formula	space group	system	method	remark	result
AuZn4Ga	P4/mmm	-	HISS	-	calculated energy band gap 0.00 eV
SrZn2InGa	I4mm	-	HSE06 hybrid DFT	-	electronic DOS in a window of about ±0.2 eV centered on the Fermi energy 0.290 states/eV per atom
La8AgCu2 (010) surface	C2/m	7.7 Å thick layer	DFT (PBEsol)	-	surface energy γ 0.90 J/m^2
CaPt4Ge2	P42/mnm	-	r2SCAN+SOC	doubtful: it includes the strain energy of another functional's geometry	ΔH_f -0.69 eV atom⁻¹
Sc5Fe	P-1	-	DFT (PBEsol)	-	electronic DOS in a window of about ±0.4 eV centered on the Fermi energy 1.190 states/eV per atom; G_Hill 34.10 GPa; Hill-averaged Young's modulus 87.12 GPa; Voigt-Reuss-Hill Poisson ratio ν_VRH 0.277; longitudinal wave velocity of the polycrystalline aggregate 5.426 km s⁻¹; polycrystalline transverse sound velocity 3.012 km s⁻¹
orthorhombic calcium ferrate(IV)	-	(100) surface, 5.3 Å thick layer	DFT (PBEsol)	-	net spin moment 0.80 Bohr magnetons per atom
ZrSn2SSe5	Cm	sheet, 1-layer slab	r2SCAN+D3(BJ)	-	E_vac − E_CBM 5.55 eV
RhIn2	P-62m	-	N12	-	electronic DOS in a window of about ±0.2 eV centered on the Fermi energy 0.316 states/eV per atom
BaAgNiF6	C2	-	PBEsol+DMFT	-	maximum long-time d-shell magnetic moment in the paramagnetic phase 1.877 μB; largest equal-time local magnetic moment of any d shell 1.907 μB
Ir4Al	I4/m	(100) surface, 9.0 Å film	HSE06 hybrid DFT	-	WF 4.80 eV
TaPd2Au6	C2/m	-	r2SCAN meta-GGA	-	a-axis lattice constant 12.55 Å; lattice constant b 3.948 Å; lattice constant c 6.486 Å; crystal density 17.21 g/cm3; ⟨d_NN⟩ 2.806 Å; conventional unit cell angle β 108.9 deg
KTlCl4	I41/a	(001) surface, 11.3 Å film	DFT-LDA	-	IP 7.83 eV
BiSbSe3	Pmn21	sheet, 2-layer-thick film	PET-OMat-S+D3(BJ) (machine-learned potential)	-	cleavage energy E_cl 0.51 J/m^2
LaCu2P2	P4/nmm	(100) surface, 8.4 Å film	r2SCAN+SOC	-	WF 3.94 eV
BaZrP2	R-3m	neutral Li interstitial, 28-atom cell	r2SCAN meta-GGA	doubtful: the average over energy may be far from the value at the Fermi level itself, and can even change the other way	electronic DOS in a window of about ±0.4 eV centered on the Fermi energy 0.165 states/eV per atom
Ba2As (100) surface	I4/mmm	12.3 Å thick layer	v2-sregTM	-	electronic DOS in a window of about ±0.2 eV centered on the Fermi energy 0.803 states/eV per atom
Ti3Pd3SiGe2	P-62m	-	mBEEF	-	atomic volume 14.9 A^3/atom
RuRh2Pd	R-3m	-	r2SCAN meta-GGA	-	ΔH_f 0.02 eV atom⁻¹
NbWMo2	P4/mmm	-	BEEF-vdW	-	electronic DOS in a window of about ±0.4 eV centered on the Fermi energy 0.514 states/eV per atom
UCuSb2	P4/nmm	-	CHGNet 0.3.0 (machine-learned potential)	-	atomic volume 22.4 A^3/atom
Pd8Au	I4/mmm	(100) surface, 4.1 Å film	WC	-	electronic DOS in a window of about ±0.2 eV centered on the Fermi energy 2.518 states/eV per atom
CsAuSe3	C2/c	(001) surface, 7.1 Å film	HSE06 hybrid DFT	-	calculated energy band gap 2.38 eV
MgAgBi	F-43m	(110) surface, 16.4 Å film	HSE06 hybrid DFT	-	electronic DOS in a window of about ±0.2 eV centered on the Fermi energy 0.142 states/eV per atom
Zr3NbCu2	P4/mmm	substitutional Sc on the Nb site, 1-in-4 replacement	DFT (PBEsol)	-	energy of substitution 0.02 eV
HfZrAsP	P63mc	-	HISS	-	electronic DOS in a window of about ±0.4 eV centered on the Fermi energy 0.203 states/eV per atom
Pb4SnSe4Te (010) surface	Cm	4.3 Å thick layer	DFT-LDA	-	E_vac − E_CBM 3.48 eV
Ti5CN4 (001) surface	I4/mmm	10.6 Å thick layer	DFT-LDA	-	electronic DOS in a window of about ±0.2 eV centered on the Fermi energy 0.537 states/eV per atom
CsPb2F5 (100) surface	I4/mmm	9.4 Å thick layer	DFT (PBEsol)	doubtful: the cells may differ in a second way, such as a distortion that only some of them made, so their differences needn't come from the stated change	E_vac − E_CBM 1.42 eV
Ta5W4Pd (101) surface	P4/mmm	12.7 Å thick layer	r2SCAN+SOC	-	calculated energy band gap 0.00 eV
La6MnRu11Sb12	Cmm2	-	optPBE-vdW	-	electronic DOS in a window of about ±0.4 eV centered on the Fermi energy 0.680 states/eV per atom; spin polarisation in the vicinity of the Fermi level -9.61 %; maximum spin magnetic moment on a single atom 2.994 μB
L21 DyAu2In	-	-	HSE06 hybrid DFT	-	net spin moment 1.27 Bohr magnetons per atom
CaPt5Sb	P-1	-	r2SCAN meta-GGA	-	electronic DOS in a window of about ±0.4 eV centered on the Fermi energy 0.577 states/eV per atom